First-principles data

1. MgLaB (Cmcm): r²SCAN Fermi-level DOS projected onto La 5d orbitals (per eV per La atom) 0.98, Fermi-level DOS projected onto La 4f orbitals (per eV per La atom) 0.11, Fermi-level DOS projected onto B 2p orbitals (per eV per B atom) 0.18
2. GaAuCd2Te4 (I-42m): r2SCAN+rVV10 avg. Bader charge (Cd) 0.58 e, avg. Bader charge (Au) -0.22 e, avg. Bader charge (Ga) 0.72 e, avg. Bader charge (Te) -0.41 e
3. ZnPt6Ni (P4/mmm): r²SCAN avg. Bader charge (Ni) 0.57 e, avg. Bader charge (Pt) -0.23 e, avg. Bader charge (Zn) 0.81 e
4. SnGaAu5 (P4/mmm): r²SCAN cell volume per atom 19.1 Å³/atom